DFT results

| compound | case | theory | remark | (0/-1) defect level above E_V of β-Ga2O3 [eV] | (0/-2) defect level above E_V of β-Ga2O3 [eV] |
|---|---|---|---|---|---|
| O vacancy with 2 N in place of 2 O beside it near the interface of amorphous SiO2 on β-Ga2O3(-201) | 1.0 Å into the β-Ga2O3 from interface 1 | DFT-HSE06 | one site in one model; one charge is only metastable; the defect moves or rebonds away from this site; includes a wider rearrangement of the stack; this method missed its lab check | 5.70 | 4.88 |